r2SCAN predicts that Ba₃Gd(BO₃)₃ (R3̄) has a field gradient Vzz (Ba) of -6.93 ×10²¹ V/m², a field gradient's asymmetry (Ba) of 0.76, a quadrupole coupling size (Ba) of 39.5 MHz, a highest NQR line (Ba) of 21.6 MHz, a field gradient Vzz (B) of 2.64 ×10²¹ V/m² and a field gradient's asymmetry (B) of 0.16.
r2SCAN gives ScPtGaSi (C2/m) a mean Bader charge (Sc) of 1.58 e, a mean Bader charge (Pt) of -1.79 e, a mean Bader charge (Ga) of 0.04 e and a mean Bader charge (Si) of 0.16 e.
r2SCAN predicts that Ca₂CrPt₇P₃ (I4̄m2) has an elastic constant (C11) of 239 GPa, an elastic constant (C12) of 122 GPa, an elastic constant (C13) of 128 GPa, an elastic constant (C33) of 251 GPa, an elastic constant (C44) of 61.1 GPa and an elastic constant (C66) of 51.6 GPa.
r2SCAN gives Zn(HSO₄)₂ (P2₁/c) an electrons per atom (filled shells, O 2p) of 4.9 and a band centre from the valence band top (filled shells, O 2p) of -3.18 eV.
r2SCAN predicts that Y₈CSe₃S₃ (R3̄m) has a states at the Fermi level of 0.43 per eV per atom.
HSE06 predicts that Ni₂MnCl₆ (C2/m) has a calculated band gap of 3.69 eV.
r2SCAN+rVV10 gives BaSr₄S₅ (Immm) a volume of 28.3 Å³/atom.
r2SCAN+rVV10 predicts that K₂CeErSe₄ (P2/m) has a hole mass (along b) of 23 m_e.
r2SCAN gives Ta₂BAs (P6₃/mmc) a quadrupole coupling size (B) of 0.126 MHz, a highest NQR line (B) of 0.063 MHz, a field gradient Vzz (As) of -1.83 ×10²¹ V/m², a field gradient's asymmetry (As) of 0.00, a quadrupole coupling size (As) of 13.8 MHz and a highest NQR line (As) of 6.89 MHz.
r2SCAN+SOC gives TlAs₄O₆Br (P6/mmm) a valence spin splitting of 0.00 meV, a valence spin splitting coefficient α of 0.00 eV Å, a conduction spin splitting of 0.00 meV and a conduction spin splitting coefficient α of 0.00 eV Å.
r2SCAN+U+rVV10 gives LiMnBr₃ (P2₁/m) a calculated least direct gap of 4.16 eV.
r2SCAN gives CuZr₄S₈ (F4̄3m) a formation energy of -1.66 eV/atom.